Calculations on Al2TeO6 [P42/mnm] with r²SCAN yield an electronic permittivity of 3.54, an ionic permittivity of 6.16, a refractive index of 1.88, a birefringence of 0.071, a reflectance below the gap of 0.094 and an electronic polarisability of 9.48 Å³ per formula unit.
Calculations on K3As [P63/mmc] with HSE06 yield an electronic permittivity of 6.05, a refractive index of 2.46, a birefringence of 0.159, a reflectance below the gap of 0.178 and an electronic polarisability of 21.8 Å³ per formula unit.
Calculations on lithium strontium orthosilicate [P3₁21] with r²SCAN yield an electronic permittivity of 2.83, an ionic permittivity of 5.00, a refractive index of 1.68, a birefringence of 0.005, a reflectance below the gap of 0.065 and an electronic polarisability of 8.15 Å³ per formula unit.
With r²SCAN, we obtain for Ba2GeO4 [P21/c] an electronic permittivity of 3.45, an ionic permittivity of 13.2, a refractive index of 1.86, a birefringence of 0.045, a reflectance below the gap of 0.090 and an electronic polarisability of 12.8 Å³ per formula unit. In the lab, Ba2GeO4 (orthorhombic, Pnma) shows a refractive index of 1.83 (at 589 nm, least principal value).
Calculations on cubic perovskite potassium manganese trifluoride with r2SCAN+U and HSE06 yield an electronic permittivity of 2.16, an ionic permittivity of 9.81, a refractive index of 1.47, a birefringence of 0.000, a reflectance below the gap of 0.036 and an electronic polarisability of 4.91 Å³ per formula unit. When it is measured, the electronic permittivity is 2.07 (infrared reflection) and the refractive index is 1.4458 (cubic, at 629 nm, 298 K).
With HSE06, we obtain for BaGdZn₃GaO₇ [P6₃mc] an electronic permittivity of 3.57, a refractive index of 1.89, a birefringence of 0.002, a reflectance below the gap of 0.095 and an electronic polarisability of 20.1 Å³ per formula unit.
Calculations on Ag2GeF7 [C2/c] with HSE06 yield an electronic permittivity of 3.06, a refractive index of 1.75, a birefringence of 0.805, a reflectance below the gap of 0.074 and an electronic polarisability of 15.7 Å³ per formula unit.
With HSE06, we obtain for Al4CO4 [Cmc21] an electronic permittivity of 3.07, a refractive index of 1.75, a birefringence of 0.029, a reflectance below the gap of 0.075 and an electronic polarisability of 10.9 Å³ per formula unit. Experimentally, Al4CO4 (orthorhombic) has a refractive index of 1.985 (at 589 nm, least principal value).
Calculations on CoMnO₃ [R-3] with HSE06 yield an electronic permittivity of 6.80, a refractive index of 2.61, a birefringence of 0.257, a reflectance below the gap of 0.199 and an electronic polarisability of 7.63 Å³ per formula unit.
With r²SCAN, we obtain for Y3NbO7 [C2221] an electronic permittivity of 4.37, an ionic permittivity of 22.9, a refractive index of 2.09, a birefringence of 0.042, a reflectance below the gap of 0.125 and an electronic polarisability of 18.5 Å³ per formula unit.
Calculations on ZnV3O8 [Iba2] with HSE06 yield an electronic permittivity of 4.35, a refractive index of 2.09, a birefringence of 0.008, a reflectance below the gap of 0.124 and an electronic polarisability of 18.6 Å³ per formula unit.
With HSE06, we obtain for CaHfV₂O₈ [I-4m2] an electronic permittivity of 4.05, a refractive index of 2.01, a birefringence of 0.195, a reflectance below the gap of 0.113 and an electronic polarisability of 18.0 Å³ per formula unit.
Calculations on YCrSeO₆ [P-31c] with r2SCAN+U and HSE06 yield an electronic permittivity of 3.93, an ionic permittivity of 9.19, a refractive index of 1.98, a birefringence of 0.168, a reflectance below the gap of 0.109 and an electronic polarisability of 12.2 Å³ per formula unit.
Calculations on MnFe2F6 [P42/mnm] with r2SCAN+U and HSE06 yield an electronic permittivity of 2.36, an ionic permittivity of 4.75, a refractive index of 1.54, a birefringence of 0.015, a reflectance below the gap of 0.045 and an electronic polarisability of 8.41 Å³ per formula unit.
Calculations on Li6VCl8 [Fm-3m] with r2SCAN+U and HSE06 yield an electronic permittivity of 2.89, an ionic permittivity of 7.41, a refractive index of 1.70, a birefringence of 0.000, a reflectance below the gap of 0.067 and an electronic polarisability of 24.9 Å³ per formula unit.
With HSE06, we obtain for potassium diselenide [P-62m] an electronic permittivity of 3.36, a refractive index of 1.83, a birefringence of 0.384, a reflectance below the gap of 0.087 and an electronic polarisability of 14.2 Å³ per formula unit.
Calculations on Ba₃AlAs₃ [Cmce] with HSE06 yield an electronic permittivity of 7.97, a refractive index of 2.82, a birefringence of 0.127, a reflectance below the gap of 0.227 and an electronic polarisability of 37.9 Å³ per formula unit.
Calculations on K₂Co₃V₂O₈(OH)₂ [C2/m] with r2SCAN+U and HSE06 yield an electronic permittivity of 3.50, an ionic permittivity of 4.72, a refractive index of 1.87, a birefringence of 0.054, a reflectance below the gap of 0.092 and an electronic polarisability of 24.9 Å³ per formula unit.
Calculations on Na3Ca3AlSb4 [P63mc] with HSE06 yield an electronic permittivity of 7.78, a refractive index of 2.79, a birefringence of 0.133, a reflectance below the gap of 0.223 and an electronic polarisability of 54.0 Å³ per formula unit.
Calculations on NiV₂F₁₂ [P-1] with r2SCAN+U+rVV10 and HSE06 yield an electronic permittivity of 2.70, an ionic permittivity of 2.91, a refractive index of 1.64, a birefringence of 0.024, a reflectance below the gap of 0.059 and an electronic polarisability of 15.4 Å³ per formula unit.
With HSE06, we obtain for La₂Pd₂O₅ [P4₂/m] an electronic permittivity of 5.54, a refractive index of 2.35, a birefringence of 0.260, a reflectance below the gap of 0.163 and an electronic polarisability of 18.2 Å³ per formula unit.
Calculations on MgHg₂Te₃ [Cc] with r2SCAN and r2SCAN+rVV10 yield an electronic permittivity of 9.27, an ionic permittivity of 6.11, a refractive index of 3.05, a birefringence of 0.040, a reflectance below the gap of 0.256 and an electronic polarisability of 36.0 Å³ per formula unit.
With HSE06, we obtain for Sr6N2Te3 [R-3c] an electronic permittivity of 5.61, a refractive index of 2.37, a birefringence of 0.041, a reflectance below the gap of 0.165 and an electronic polarisability of 46.1 Å³ per formula unit.
With HSE06, we obtain for MgGa₂TeSe₃ [P1] an electronic permittivity of 6.19, a refractive index of 2.49, a birefringence of 0.071, a reflectance below the gap of 0.182 and an electronic polarisability of 28.4 Å³ per formula unit.
Calculations on ZnGeO3 [C2/c] with r²SCAN yield an electronic permittivity of 3.73, an ionic permittivity of 6.89, a refractive index of 1.93, a birefringence of 0.045, a reflectance below the gap of 0.101 and an electronic polarisability of 6.35 Å³ per formula unit.
Calculations on calcium arsenate fluoride [P-1] with r²SCAN yield an electronic permittivity of 2.97, an ionic permittivity of 7.77, a refractive index of 1.72, a birefringence of 0.016, a reflectance below the gap of 0.071 and an electronic polarisability of 26.5 Å³ per formula unit. Experiment gives Ca5(AsO4)3F (svabite, P63/m) a refractive index of 1.706 (single crystal, at 589 nm, in the basal plane, natural mineral).
Calculations on FeAlW₂O₈ [P-1] with HSE06 yield an electronic permittivity of 7.99, a refractive index of 2.83, a birefringence of 0.715, a reflectance below the gap of 0.228 and an electronic polarisability of 20.9 Å³ per formula unit.
With HSE06, we obtain for CaGeSe₂ [Pm] an electronic permittivity of 10.1, a refractive index of 3.17, a birefringence of 0.553, a reflectance below the gap of 0.271 and an electronic polarisability of 18.0 Å³ per formula unit.
With HSE06, we obtain for HgZnSe₂ [P-4m2] an electronic permittivity of 7.77, a refractive index of 2.79, a birefringence of 0.006, a reflectance below the gap of 0.223 and an electronic polarisability of 16.9 Å³ per formula unit.
Calculations on platinum monosulfide [P4₂/m] with r²SCAN yield an electronic permittivity of 15.8, an ionic permittivity of 0.87, a refractive index of 3.97, a birefringence of 0.073, a reflectance below the gap of 0.357 and an electronic polarisability of 6.83 Å³ per formula unit.
Calculations on Ge2Ta2O8(SO4) [Cc] with HSE06 yield an electronic permittivity of 2.92, a refractive index of 1.71, a birefringence of 0.040, a reflectance below the gap of 0.068 and an electronic polarisability of 24.6 Å³ per formula unit.
Calculations on barium zinc tungstate [Fm-3m] with r²SCAN yield an electronic permittivity of 4.57, an ionic permittivity of 27.4, a refractive index of 2.14, a birefringence of 0.000, a reflectance below the gap of 0.131 and an electronic polarisability of 17.4 Å³ per formula unit.